Computed values

[r2SCAN] Ga2SnTe in I-42d, (110) surface, 13.1 Å film: mean nearest-neighbour distance = 2.658 Å, vertical distance between the film's topmost and bottommost nuclei = 12.04 Å, closest atom–atom distance = 2.617 Å
[r2SCAN] Hg3Se2Te3Zn2 (0 1 0) surface in Cm, 8.7 Å slab: mean nearest-neighbour distance = 2.561 Å, vertical distance between the film's topmost and bottommost nuclei = 7.361 Å, closest atom–atom distance = 2.395 Å
[r2SCAN] Ga5InPt2Zr8 in I4/mmm (remark: doubtful: the cells may differ in a second way, such as a distortion that only some of them made, so their differences needn't come from the stated change): mean nearest-neighbour distance = 2.920 Å
[HSE06] BaBiCuSe3 (0 1 0) surface in P2_1/m, 8.3 Å slab: mean nearest-neighbour distance = 2.666 Å, vertical distance between the film's topmost and bottommost nuclei = 6.872 Å, closest atom–atom distance = 2.390 Å